Formula; System; Method; Remark; Vibrational frequency below which modes carry 50% of the phonon heat flux [THz]; Mean free path below which phonons carry 50% of the heat [nm]
MgO (magnesium oxide); Cr atom occupying a Mg lattice site, defect charge +1, spin moment 3 μB, concentration 1·10²⁰ cm⁻³, RTA solution at T = 300 K, neglecting scattering by free electrons and holes; r2SCAN + T-matrix and Boltzmann transport; "this method missed its lab check on dopants that give free carriers; the defect's scattering is probably a little low; leaves out scattering by the defect's spin or reorientation"; 6.2; 37